Within r2SCAN+rVV10, Rb3H2I3 (space group P-1) is found to have a distance between nearest hydrogen atoms of 0.75 Å, a minimum rubidium–hydrogen bond distance d_min of 2.90 Å, a minimum hydrogen–iodine bond distance d_min of 2.94 Å and a minimum rubidium–iodine bond distance d_min of 3.62 Å. K3TmV2O8 (space group P-3m1) was studied in r2SCAN shifted to the HSE06 gap, where its refractive index extrapolated to infinite wavelength equals 1.83, its ε_∞ equals 3.34, its RI at 589 nm equals 1.87, its long-wavelength Δn equals 0.071, its optical birefringence at 589 nm equals 0.076 and its Abbe coefficient equals 29.